Computed values

Within harmonic transition-state theory on RPBE//rev-vdW-DF2, the decomposition of chemisorbed or physisorbed Hf(NH₂)F₄ to surface-bound Hf(NH)F₄ and H on Hf/N-terminated HfN(100) is found to have a log10 of the forward rate constant in s⁻¹ (200 °C) of -0.6, a log10 of the forward rate constant in s⁻¹ (300 °C) of 1.7, a log10 of the forward rate constant in s⁻¹ (400 °C) of 3.3 and a log10 of the backward rate constant in s⁻¹ (300 °C, per site at unit coverages) of -3.5. Within harmonic transition-state theory on optB88-vdW//rev-vdW-DF2, the reaction HCOOH* → CHOH* + O* on Ru(0001) precovered with 11.8 F per nm² (1.02 nm² cell) (remark: the same calculation in rev-vdW-DF2 missed its lab check on clean surfaces' barriers) is found to have a log10 of the forward rate constant in s⁻¹ (200 °C) of -6.8, a log10 of the forward rate constant in s⁻¹ (300 °C) of -3.6, a log10 of the forward rate constant in s⁻¹ (400 °C) of -1.3, a log10 of the backward rate constant in s⁻¹ (300 °C, per site at unit coverages) of 8.5 and a log10 of the reaction probability per collision from the gas (300 °C, if the layer doesn't block it) of -8.8. Within harmonic transition-state theory on optB88-vdW//rev-vdW-DF2, SiH₃N(CH₃)₂* → SiH₂N(CH₃)₂* + H* on the Ni/Si-terminated NiSi(010) surface (lattice parameters b < a < c) (remark: the same calculation in rev-vdW-DF2 missed its lab check on barriers) is found to have a log10 of the forward rate constant in s⁻¹ (200 °C) of 13.0, a log10 of the forward rate constant in s⁻¹ (300 °C) of 13.0, a log10 of the forward rate constant in s⁻¹ (400 °C) of 13.1, a log10 of the backward rate constant in s⁻¹ (300 °C, per site at unit coverages) of 6.8 and a log10 of the reaction probability per collision from the gas (300 °C) of 0.0. the reaction Co(acac)2* → Co(CH3C(O)CHC(CH2)O)(acac)* + H* on Si-terminated CoSi2(111) precovered with 4.7 I per nm² (1.49 nm² cell, acac: acetylacetonate) was studied in harmonic transition-state theory on optB88-vdW//rev-vdW-DF2 (remark: the same calculation in rev-vdW-DF2 missed its lab check on clean surfaces' barriers; the layer rearranges into a higher form than its reference, and a lower one may exist; may be too fast, as any rise to the separated fragments isn't counted), where its log10 of the forward rate constant in s⁻¹ (200 °C) equals 4.7, its log10 of the forward rate constant in s⁻¹ (300 °C) equals 5.8, its log10 of the forward rate constant in s⁻¹ (400 °C) equals 6.6 and its log10 of the reaction probability per collision from the gas (300 °C, if the layer doesn't block it) equals -2.6. Within harmonic transition-state theory on RPBE//rev-vdW-DF2, the reaction Ir(C2H4)2(acac)* → Ir(CH3C(O)CC(CH3)O)(C2H4)2* + H* on Ir(211) precovered with 5.5 H per nm² (1.82 nm² cell, acac: acetylacetonate) (remark: may be too fast, as any rise to the separated fragments isn't counted; the reactant is unbound in this method, so this means little) is found to have a log10 of the forward rate constant in s⁻¹ (200 °C) of 3.5, a log10 of the forward rate constant in s⁻¹ (300 °C) of 5.3 and a log10 of the forward rate constant in s⁻¹ (400 °C) of 6.6. Within harmonic transition-state theory on rev-vdW-DF2, the reaction SiI3CH3* → CH3* + SiI3* on Mo/Si-terminated tetragonal MoSi2(110) (remark: this method missed its lab check on barriers; a much lower path may exist) is found to have a log10 of the forward rate constant in s⁻¹ (200 °C) of -5.3, a log10 of the forward rate constant in s⁻¹ (300 °C) of -2.0, a log10 of the forward rate constant in s⁻¹ (400 °C) of 0.3, a log10 of the backward rate constant in s⁻¹ (300 °C, per site at unit coverages) of 0.4 and a log10 of the reaction probability per collision from the gas (300 °C) of 0.0. Within harmonic transition-state theory on optB88-vdW//rev-vdW-DF2, the reaction Mo((CH3)3CN)2(N(CH3)2)2* → Mo((CH3)3CN)(N(CH3)2)2* + (CH3)3CN* on Si-terminated Mo5Si3(110) (remark: the same calculation in rev-vdW-DF2 missed its lab check on barriers) is found to have a log10 of the forward rate constant in s⁻¹ (200 °C) of -0.4, a log10 of the forward rate constant in s⁻¹ (300 °C) of 1.5, a log10 of the forward rate constant in s⁻¹ (400 °C) of 2.9, a log10 of the backward rate constant in s⁻¹ (300 °C, per site at unit coverages) of -10.7 and a log10 of the reaction probability per collision from the gas (300 °C) of -0.8. the reaction NiCp(NO)* → Ni(cyclo[CCHCHCHCH])(NO)* + H* on Si-terminated NiSi2(111) precovered with 15.6 Ni per nm² (1.15 nm² cell) was studied in harmonic transition-state theory on r2SCAN+rVV10//rev-vdW-DF2 (remark: the same calculation in rev-vdW-DF2 missed its lab check on clean surfaces' barriers; may be too fast, as any rise to the separated fragments isn't counted), where its log10 of the forward rate constant in s⁻¹ (200 °C) equals 7.0, its log10 of the forward rate constant in s⁻¹ (300 °C) equals 8.1, its log10 of the forward rate constant in s⁻¹ (400 °C) equals 8.9 and its log10 of the reaction probability per collision from the gas (300 °C) equals 0.0. the bond-breaking step CH₃OH* → CH₃O* + hydrogen adatom on rhodium (211) with a preadsorbed CO density of 9.4 nm⁻² (1.07 nm² cell) was studied in harmonic transition-state theory on optB88-vdW//rev-vdW-DF2 (remark: the same calculation in rev-vdW-DF2 missed its lab check on clean surfaces' barriers; the layer rearranges into a higher form than its reference, and a lower one may exist), where its log10 of the forward rate constant in s⁻¹ (200 °C) equals 4.3, its log10 of the forward rate constant in s⁻¹ (300 °C) equals 5.7, its log10 of the forward rate constant in s⁻¹ (400 °C) equals 6.7 and its log10 of the backward rate constant in s⁻¹ (300 °C, per site at unit coverages) equals 8.5. the dissociation of adsorbed TiI₄ into adsorbed TiI₃ and I on the Si-terminated C54-TiSi₂(111) surface precovered with 8.8 CH₃/nm² (1.36 nm² cell) was studied in harmonic transition-state theory on rev-vdW-DF2 (remark: this method missed its lab check on clean surfaces' barriers; the surface itself rearranges; the layer rearranges into a higher form than its reference, and a lower one may exist; may include a further rebuilding of the surface; may be too fast, as any rise to the separated fragments isn't counted), where its log10 of the forward rate constant in s⁻¹ (200 °C) equals -2.7, its log10 of the forward rate constant in s⁻¹ (300 °C) equals -0.1, its log10 of the forward rate constant in s⁻¹ (400 °C) equals 1.7 and its log10 of the reaction probability per collision from the gas (300 °C, if the layer doesn't block it) equals -12.3. Within harmonic transition-state theory on RPBE//rev-vdW-DF2, the reaction cyclo[CH(SiI)CHCHCHCH]* → (Cp)* + SiI* on Si-terminated ZrSi2(021) (axes c < a < b) is found to have a log10 of the forward rate constant in s⁻¹ (200 °C) of 11.5, a log10 of the forward rate constant in s⁻¹ (300 °C) of 12.0, a log10 of the forward rate constant in s⁻¹ (400 °C) of 12.3 and a log10 of the backward rate constant in s⁻¹ (300 °C, per site at unit coverages) of 4.7. the reaction AlH3(N(CH3)3)* → AlH2(N(CH3)3)* + H* on Al-terminated θ-CuAl2(001) precovered with 2.2 Me-amd per nm² (1.83 nm² cell, Me-amd: N,N'-dimethylacetamidinate) was studied in harmonic transition-state theory on optB88-vdW//rev-vdW-DF2 (remark: the same calculation in rev-vdW-DF2 missed its lab check on clean surfaces' barriers; the layer has a lower arrangement that the search missed; the layer rearranges into a higher form than its reference, and a lower one may exist; may be too fast, as any rise to the separated fragments isn't counted), where its log10 of the forward rate constant in s⁻¹ (200 °C) equals 3.6, its log10 of the forward rate constant in s⁻¹ (300 °C) equals 5.4, its log10 of the forward rate constant in s⁻¹ (400 °C) equals 6.6 and its log10 of the reaction probability per collision from the gas (300 °C, if the layer doesn't block it) equals -1.9. Within harmonic transition-state theory on r2SCAN+rVV10//rev-vdW-DF2, the conversion of adsorbed NiCl₂ and adsorbed aluminum into adsorbed AlCl and adsorbed NiCl on Ni(111) (remark: the same calculation in rev-vdW-DF2 missed its lab check on barriers; the saddle is only one stage's, and another may be higher; a lower minimum lies just before the saddle; DFT didn't follow the whole path) is found to have a log10 of the forward rate constant in s⁻¹ (200 °C, per site at unit coverages) of 13.0, a log10 of the forward rate constant in s⁻¹ (300 °C, per site at unit coverages) of 13.1 and a log10 of the forward rate constant in s⁻¹ (400 °C, per site at unit coverages) of 13.1. Within harmonic transition-state theory on rev-vdW-DF2, WOF₄(ads) → WOF₃(ads) + F(ads) on tetragonal WSi₂(112) (Si termination, Si precoverage 14.5 nm⁻²) (1.24 nm² cell) (remark: this method missed its lab check on clean surfaces' barriers; an adsorbed state may be short-lived; the search may have missed a lower arrangement of the layer; may be too fast, as any rise to the separated fragments isn't counted) is found to have a log10 of the forward rate constant in s⁻¹ (200 °C) of 8.8, a log10 of the forward rate constant in s⁻¹ (300 °C) of 9.5 and a log10 of the forward rate constant in s⁻¹ (400 °C) of 9.9. the surface reaction SiH₄(ads) + F(ads) → SiH₃(ads) + HF(ads) on Si/Ti-terminated Ti₅Si₃(0001) was studied in harmonic transition-state theory on rev-vdW-DF2 (remark: this method missed its lab check on barriers; the program warned about an electronic state; a lower path, on which other bonds change too, may exist; a much lower path may exist), where its log10 of the forward rate constant in s⁻¹ (200 °C, per site at unit coverages) equals -18.1, its log10 of the forward rate constant in s⁻¹ (300 °C, per site at unit coverages) equals -12.5, its log10 of the forward rate constant in s⁻¹ (400 °C, per site at unit coverages) equals -8.6 and its log10 of the backward rate constant in s⁻¹ (300 °C, per site at unit coverages) equals 7.3. the surface reaction CH₂C(C)CH_ads → CH₂CC_ads + CH_ads at the Al/Ru-terminated (110) surface of RuAl was studied in harmonic transition-state theory on r2SCAN+rVV10//rev-vdW-DF2 (remark: the same calculation in rev-vdW-DF2 missed its lab check on barriers; the slab's lower magnetic state isn't used), where its log10 of the forward rate constant in s⁻¹ (200 °C) equals 9.1, its log10 of the forward rate constant in s⁻¹ (300 °C) equals 9.8, its log10 of the forward rate constant in s⁻¹ (400 °C) equals 10.4 and its log10 of the backward rate constant in s⁻¹ (300 °C, per site at unit coverages) equals 3.4. Within harmonic transition-state theory on RPBE//rev-vdW-DF2, the reaction Al(CH3)2* + CoCl2* → Al(CH3)2Cl* + CoCl* on Co(0001) (remark: the path may rise further; only an estimate, as no saddle converged; a reactant or product has no intact minimum; further bonds break past the saddle) is found to have a log10 of the forward rate constant in s⁻¹ (200 °C, per site at unit coverages) of 7.2, a log10 of the forward rate constant in s⁻¹ (300 °C, per site at unit coverages) of 8.1 and a log10 of the forward rate constant in s⁻¹ (400 °C, per site at unit coverages) of 8.8. Within harmonic transition-state theory on RPBE//rev-vdW-DF2, the reaction Al(CH3)3* → Al(CH3)2* + CH3* on Al-terminated γ-TiAl(110) precovered with 4.4 N(CH3)2 per nm² (1.37 nm² cell) (remark: an adsorbed state may be short-lived; it may split as it lands; the saddle has no imaginary mode on a rigid slab; the layer rearranges into a higher form than its reference, and a lower one may exist; the reactant is unbound in this method, so this means little) is found to have a log10 of the forward rate constant in s⁻¹ (200 °C) of -18.1, a log10 of the forward rate constant in s⁻¹ (300 °C) of -13.4 and a log10 of the forward rate constant in s⁻¹ (400 °C) of -10.0. the elementary step Mo(NH₃)P(PF₃)₂* → MoP(PF₃)₂* + NH₃* on the Mo/N termination of β-Mo₂N(001) was studied in harmonic transition-state theory on r2SCAN+rVV10//rev-vdW-DF2 (remark: the same calculation in rev-vdW-DF2 missed its lab check on barriers), where its log10 of the forward rate constant in s⁻¹ (200 °C) equals 1.5, its log10 of the forward rate constant in s⁻¹ (300 °C) equals 3.5 and its log10 of the forward rate constant in s⁻¹ (400 °C) equals 4.9. the surface reaction AlH(CH₃)_ads → AlH_ads + CH₃_ads on Ni₂Al₃(101̄1), Al termination was studied in harmonic transition-state theory on RPBE//rev-vdW-DF2, where its log10 of the forward rate constant in s⁻¹ (200 °C) equals 4.5, its log10 of the forward rate constant in s⁻¹ (300 °C) equals 5.8, its log10 of the forward rate constant in s⁻¹ (400 °C) equals 6.7 and its log10 of the backward rate constant in s⁻¹ (300 °C, per site at unit coverages) equals 5.9. the reaction IrF6* + Al* → IrF5* + AlF* on Al/Ir-terminated IrAl(110) precovered with 3.9 Al per nm² (1.02 nm² cell) was studied in harmonic transition-state theory on optB88-vdW//rev-vdW-DF2 (remark: the same calculation in rev-vdW-DF2 missed its lab check on clean surfaces' barriers; an adsorbed state may be short-lived; it may split as it lands; the saddle is mainly another motion than the bond's breaking; may be too fast, as any rise to the separated fragments isn't counted; further bonds break past the saddle), where its log10 of the forward rate constant in s⁻¹ (200 °C, per site at unit coverages) equals 9.4, its log10 of the forward rate constant in s⁻¹ (300 °C, per site at unit coverages) equals 10.0 and its log10 of the forward rate constant in s⁻¹ (400 °C, per site at unit coverages) equals 10.4. Within harmonic transition-state theory on r2SCAN+rVV10//rev-vdW-DF2, the reaction HfI4* + H* → HfI3* + HI* on Si-terminated HfSi(210) (axes b < c < a) (remark: the same calculation in rev-vdW-DF2 missed its lab check on barriers) is found to have a log10 of the forward rate constant in s⁻¹ (200 °C, per site at unit coverages) of -8.8, a log10 of the forward rate constant in s⁻¹ (300 °C, per site at unit coverages) of -4.9, a log10 of the forward rate constant in s⁻¹ (400 °C, per site at unit coverages) of -2.2 and a log10 of the backward rate constant in s⁻¹ (300 °C, per site at unit coverages) of 6.9. Ta(NH)I₃* + H* → Ta(NH)I₂* + HI* on the N-terminated ε-TaN(101̄1) surface was studied in harmonic transition-state theory on r2SCAN+rVV10//rev-vdW-DF2 (remark: the same calculation in rev-vdW-DF2 missed its lab check on barriers; a pose with a barely broken bond is lower; the barrier may be far too high, as the path may not begin at the reactant's lowest pose), where its log10 of the forward rate constant in s⁻¹ (200 °C, per site at unit coverages) equals -13.6, its log10 of the forward rate constant in s⁻¹ (300 °C, per site at unit coverages) equals -8.9 and its log10 of the forward rate constant in s⁻¹ (400 °C, per site at unit coverages) equals -5.6. the reaction AlH(N(CH3)2)2* → Al(N(CH3)2)2* + H* on Al-terminated NiAl(100) was studied in harmonic transition-state theory on optB88-vdW//rev-vdW-DF2 (remark: the same calculation in rev-vdW-DF2 missed its lab check on barriers), where its log10 of the forward rate constant in s⁻¹ (200 °C) equals 7.0, its log10 of the forward rate constant in s⁻¹ (300 °C) equals 8.1, its log10 of the forward rate constant in s⁻¹ (400 °C) equals 8.9, its log10 of the backward rate constant in s⁻¹ (300 °C, per site at unit coverages) equals 9.1 and its log10 of the reaction probability per collision from the gas (300 °C) equals 0.0.